First-principles data

ordered Cd0.5Zn0.5Te (#122) was studied in bond-order (force field), where its compression modulus equals 45 GPa.
Within DFT-PBE, TaTiCN (P4/mmm) (+1.8% shear strain between [001] and [100]) is found to have a N(E) within ~0.2 eV of EF of 0.352 states/eV per atom, an average vF of 7.840 10⁵ m/s, an energy difference ΔE with respect to the unstrained lattice of 1.681 meV per atom and a stress in shear of 2.865 GPa.
SrFe2ZrO6 (#123) (external pressure of 4 GPa) was studied in DFT-PBEsol, where its magnetization M equals 0.39 Bohr magnetons per atom.
Within DFT (LDA), Sc4Ga3PN8 (#6) is found to have a computed E_gap of 0.00 eV.
A two-dimensional crystal of Hf2ZrS2Se4 (+2.25% in-plane uniaxial strain perpendicular to the shortest lattice vector) was studied in HSE06@PBE, where its computed minimum direct energy gap equals 2.368 eV.
Within WC, Sc3TiO6 (P-62m) (on the lattice of Y3TiO6) is found to have a computed E_gap of 0.00 eV.
A sheet of Sn2PtS4Se2 was studied in DFT-PBEsol, where its electron affinity equals 4.78 eV.
Within DFT-r2SCAN, marcasite-type osmium diphosphide (-2% uniaxial deformation along [100]) is found to have a lowest optical phonon frequency at Γ (imaginary shown as negative) of 160.4 cm⁻¹.
Within GLLB-SC, vacancy-ordered double perovskite rubidium hexabromostannate (under biaxial strain of -0.5% in the (110) plane) (remark: doubtful) is found to have a harmonic mean of the directional hole effective masses of 1.492 m_0.
Within DFT-r2SCAN, Ba3SrTi2O8 (Amm2) is found to have a computed minimum direct energy gap of 2.370 eV.
Pb2Si6CGe7 (#156) was studied in PET-OMat-S (machine-learned potential), where its lowest optical phonon frequency at Γ (imaginary shown as negative) equals 18.83 cm⁻¹.
hexagonal Ni2In (external pressure of 6 GPa) was studied in DFT-r2SCAN (remark: doubtful: the average over energy may be far from the value at the Fermi level itself, and can even change the other way), where its N(E) within ~0.2 eV of EF equals 0.623 states/eV per atom.
Within MACE-MPA-0+D3(BJ) (machine-learned potential), sodium hexafluoroindate (#225) (external pressure of 20 GPa) (remark: without LO-TO splitting) is found to have a highest optical phonon frequency at Γ of 744 cm⁻¹.
Within DFT-PBEsol, Ba3SnS5 (I4/mcm) (+1% biaxial strain in the (001) plane) is found to have a harmonic mean of the directional hole effective masses of 0.731 m_0, an energy difference ΔE with respect to the unstrained lattice of 0.822 meV per atom and a direction-averaged in-plane stress σip (positive for tension) of 0.506 GPa.
stishovite (SiO2) (P42/mnm) was studied in DFT-PBEsol, where its structural energy difference relative to the P41212 form equals 60.60 meV per atom.
Co6PdGaN2 (#123) was studied in MACE-MPA-0 (machine-learned potential), where its ΔEf equals -0.10 eV per atom.
Within DFT-PBE, ordered In0.5Al0.5P0.5As0.5 (#25) (external pressure of 0.5 GPa) (remark: doubtful) is found to have a mean clamped-ion dielectric constant of 10.66.
Within DFT (LDA), In2Ga2SeTe3 (Fmm2) (at 3 GPa) is found to have a volume of 25.2 Å³ per atom.
Within SevenNet-l3i5 (machine-learned potential), Sr2RuSnO6 (#123) (remark: without LO-TO splitting) is found to have a highest optical phonon frequency at Γ of 737 cm⁻¹.
K2PtC2 (#164) (+3% uniaxial deformation along [11-20]) was studied in HSE06@PBE, where its computed minimum direct energy gap equals 1.694 eV.
Within DFT-PBE, LiMoP2O8 (#14) (-3% uniaxial deformation along [100]) is found to have a volume of 12.3 Å³ per atom.
Fe2RhNi (#123) (+1.5% axial strain along [001] at fixed cross-section) was studied in DFT-PBE, where its N(E) within ~0.2 eV of EF equals 1.087 states/eV per atom, its spin polarization ratio near the Fermi energy equals -75.16 %, its largest single-site spin moment (m_max) equals 3.184 μ_B, its energy difference ΔE with respect to the unstrained lattice equals 2.287 meV per atom and its uniaxial tensile stress (negative in compression) equals 3.931 GPa.
Within MACE-MPA-0 (machine-learned potential), ordered Sn0.25Ge0.25Si0.5O2 (#6) (under biaxial strain of +1% in the (001) plane) is found to have an energy difference ΔE with respect to the unstrained lattice of 2.250 meV per atom and a direction-averaged in-plane stress σip (positive for tension) of 3.755 GPa.
NiCdTi2O6 (#146) (same cell size and shape as NiZnTi2O6) was studied in PW91, where its largest single-site spin moment (m_max) equals 1.497 μ_B.